Simulation summary

r2SCAN+rVV10 gives Na3LiPa2Se6 (C2/m) a nearest-neighbour Pa–Se distance of 2.86 Å, a nearest-neighbour Li–Se distance of 2.91 Å and a nearest-neighbour Na–Se distance of 2.97 Å. DFT (r2SCAN) gives Sc6Ga2CN (Fm-3m) a nearest-neighbour Sc–N distance of 2.20 Å, a nearest-neighbour Sc–C distance of 2.21 Å and a nearest-neighbour Sc–Ga distance of 3.12 Å. DFT (r2SCAN) gives CsAlF4 (I4/mcm) a nearest-neighbour Al–F distance of 1.75 Å and a nearest-neighbour Cs–F distance of 2.77 Å. DFT (r2SCAN) gives BaRhN (P42/mmc) a nearest-neighbour Rh–N distance of 1.90 Å and a nearest-neighbour Ba–N distance of 2.86 Å. r2SCAN+U gives MgTi11O20 (Pm) a nearest-neighbour Ti–O distance of 1.82 Å and a nearest-neighbour Mg–O distance of 2.00 Å. DFT (r2SCAN) predicts that SrRh2InSn (P4/nmm) has a nearest-neighbour Rh–Sn distance of 2.62 Å, a nearest-neighbour Rh–In distance of 2.71 Å and a nearest-neighbour Sr–Rh distance of 3.43 Å. DFT (r2SCAN) gives Tl3Cu2PdF9 (P-3m1) a nearest-neighbour Cu–F distance of 2.03 Å, a nearest-neighbour Pd–F distance of 2.16 Å and a nearest-neighbour Tl–F distance of 2.92 Å. DFT (r2SCAN) gives LaRhZn (P-62m) a nearest-neighbour Rh–Zn distance of 2.63 Å and a nearest-neighbour La–Rh distance of 2.98 Å. r2SCAN+rVV10 gives SiSeBr (P2/m) a nearest-neighbour Si–Br distance of 2.21 Å and a nearest-neighbour Si–Se distance of 2.29 Å. DFT (r2SCAN) gives ScZr2Rh4Zn (R-3m) a nearest-neighbour Zr–Rh distance of 2.70 Å, a nearest-neighbour Sc–Rh distance of 2.72 Å and a nearest-neighbour Rh–Zn distance of 2.78 Å. r2SCAN+U predicts that Ba3Fe2TiO9 (P-3m1) has a nearest-neighbour Fe–O distance of 1.98 Å, a nearest-neighbour Ti–O distance of 1.99 Å and a nearest-neighbour Ba–O distance of 2.80 Å. r2SCAN+rVV10 predicts that Cs3Np2OCl10 (I4/mmm) has a nearest-neighbour Np–O distance of 2.04 Å, a nearest-neighbour Np–Cl distance of 2.58 Å and a nearest-neighbour Cs–Cl distance of 3.51 Å. DFT (r2SCAN) predicts that Sc5Rh2Al4 (Pbam) has a nearest-neighbour Sc–Rh distance of 2.62 Å, a nearest-neighbour Rh–Al distance of 2.70 Å and a nearest-neighbour Sc–Al distance of 2.96 Å. DFT (r2SCAN) gives V2Mo5Cr (Pbam) a nearest-neighbour Mo–Cr distance of 2.63 Å and a nearest-neighbour V–Mo distance of 2.65 Å. r2SCAN+rVV10 predicts that RbTlZrBr6 (P-31c) has a nearest-neighbour Zr–Br distance of 2.63 Å, a nearest-neighbour Tl–Br distance of 3.28 Å and a nearest-neighbour Rb–Br distance of 3.37 Å. r2SCAN+rVV10 gives Sc2SeSBr2 (Pmm2) a nearest-neighbour Sc–S distance of 2.58 Å, a nearest-neighbour Sc–Se distance of 2.62 Å and a nearest-neighbour Sc–Br distance of 2.64 Å. DFT (r2SCAN) gives RuIr2Te6 (C2/m) a nearest-neighbour Ir–Te distance of 2.61 Å and a nearest-neighbour Ru–Te distance of 2.65 Å. DFT (r2SCAN) predicts that Y2Pt (Cmc21) has a nearest-neighbour Y–Pt distance of 2.89 Å. r2SCAN+rVV10 gives Tl2Pb3CeSe6 (C2/m) a nearest-neighbour Ce–Se distance of 2.86 Å, a nearest-neighbour Pb–Se distance of 2.95 Å and a nearest-neighbour Tl–Se distance of 3.17 Å. DFT (r2SCAN) predicts that CaLa2Pd (Cmcm) has a nearest-neighbour La–Pd distance of 2.98 Å and a nearest-neighbour Ca–Pd distance of 3.14 Å. r2SCAN+U+rVV10 gives KCo2Cl6 (C2/c) a nearest-neighbour Co–Cl distance of 2.19 Å and a nearest-neighbour K–Cl distance of 3.11 Å. r2SCAN+rVV10 gives C7H5CuN5O3 (P-1) a nearest-neighbour O–H distance of 0.98 Å, a nearest-neighbour C–H distance of 1.08 Å, a nearest-neighbour C–N distance of 1.17 Å, a nearest-neighbour C–O distance of 1.23 Å and a nearest-neighbour Cu–N distance of 1.94 Å. r2SCAN+rVV10 predicts that La4Bi2PS (Imma) has a nearest-neighbour La–P distance of 3.02 Å, a nearest-neighbour La–S distance of 3.06 Å and a nearest-neighbour La–Bi distance of 3.24 Å. DFT (r2SCAN) gives NaEuFeH6 (F-43m) a nearest-neighbour Fe–H distance of 1.59 Å, a nearest-neighbour Eu–H distance of 2.52 Å and a nearest-neighbour Na–H distance of 2.52 Å. r2SCAN+rVV10 predicts that Tl2TcBrCl6 (P1) has a nearest-neighbour Tc–Cl distance of 2.34 Å, a nearest-neighbour Tl–Br distance of 2.77 Å and a nearest-neighbour Tl–Cl distance of 2.89 Å. r2SCAN+rVV10 gives K2Sc2UTe6 (C2/m) a nearest-neighbour Sc–Te distance of 2.94 Å, a nearest-neighbour U–Te distance of 3.05 Å and a nearest-neighbour K–Te distance of 3.46 Å. r2SCAN+U predicts that Rb2MnCl2F4 (I4/mmm) has a nearest-neighbour Mn–F distance of 1.81 Å, a nearest-neighbour Mn–Cl distance of 2.29 Å and a nearest-neighbour Rb–F distance of 3.16 Å. DFT (r2SCAN) gives Hf2Zr4Ga3C3 (C2/c) a nearest-neighbour Hf–C distance of 2.26 Å, a nearest-neighbour Zr–C distance of 2.30 Å and a nearest-neighbour Hf–Ga distance of 2.92 Å. DFT (r2SCAN) gives NpO2(SO4) (P21/c) a nearest-neighbour S–O distance of 1.47 Å and a nearest-neighbour Np–O distance of 1.73 Å. r2SCAN+rVV10 gives FeNbSe3 (P21/m) a nearest-neighbour Fe–Se distance of 2.35 Å and a nearest-neighbour Nb–Se distance of 2.58 Å. r2SCAN+rVV10 predicts that RbNbOBr2Cl2 (C2) has a nearest-neighbour Nb–O distance of 1.75 Å, a nearest-neighbour Nb–Cl distance of 2.39 Å, a nearest-neighbour Nb–Br distance of 2.56 Å and a nearest-neighbour Rb–Cl distance of 3.31 Å. r2SCAN+U predicts that Cs2KNp2O7 (P-1) has a nearest-neighbour Np–O distance of 1.91 Å, a nearest-neighbour K–O distance of 2.99 Å and a nearest-neighbour Cs–O distance of 3.09 Å.